V_O with 2 added H near the a-Al₂O₃/a-In₃GaZn₂O₈ interface, 6.7 Å into the a-In₃GaZn₂O₈ from interface 2 by DFT (r2SCAN) (remark: one site in one model; shallow levels aren't counted; the passivant doesn't stay bonded at the defect; the defect moves or rebonds away from this site) => Fermi-level-independent charge state in the band gap of amorphous In₃GaZn₂O₈ 4 e
substitutional Hf on an In site near the amorphous HfO₂/amorphous In₃GaZn₂O₈ interface, 3.1 Å into the a-In₃GaZn₂O₈ from interface 1 by hybrid DFT (HSE06) (remark: one site in one model; shallow levels aren't counted) => Fermi-level-independent charge state in the band gap of amorphous In₃GaZn₂O₈ 1 e